First-principles data

crystal  symmetry  method  result
tetragonal Li₂MgPbSe₄  I-4  DD-r²SCANH  calculated minimum direct energy gap 2.306 eV
LaIrSiP  P4/nmm  MACE-MPA-0 (machine-learned potential)  c44 47.27 GPa; Poisson's ratio (Voigt–Reuss–Hill average) 0.256; aggregate compressional wave velocity V_P 4.846 km s⁻¹; isotropic aggregate V_S 2.774 km s⁻¹; elastic-constant Debye temperature T_D 338.1 K
cubic Ca₄H₇F  P-43m  r²SCAN  volume 13.3 Å^3/atom
cubic Li₂AgAl  F-43m  r²SCAN+SOC  average DOS within approximately ±0.2 eV of the Fermi level 0.308 states/eV per atom; average v_F 10.51 10⁵ m/s
Li2AuAs  P63/mmc  HSE  c33 82.84 GPa; c44 18.23 GPa; Poisson's ratio (Voigt–Reuss–Hill average) 0.313; aggregate compressional wave velocity V_P 3.515 km s⁻¹; isotropic aggregate V_S 1.833 km s⁻¹; elastic-constant Debye temperature T_D 238.2 K
cubic BaLaSc₂O₆  Fm-3m  DFT-LDA  E_form -3.42 eV per atom
hexagonal BaCdSe₂  P6₃/mmc  HSE12+SOC  elastic-constant Debye temperature T_D 177.2 K
ScZrAl4  F-43m  LAK  average DOS within approximately ±0.2 eV of the Fermi level 0.345 states/eV per atom